Mg3WO6 [R-3], Ta substituting for W (site 1 of 2), 1 in 4 by HISS -> computed largest eigenvalue gap in the neighborhood of the Fermi level 5.159 eV, computed E_gap (HOMO-LUMO) 0.026 eV, total spin magnetic moment of the cell 1 μ_B, largest atomic spin magnetic moment 0.110 μ_B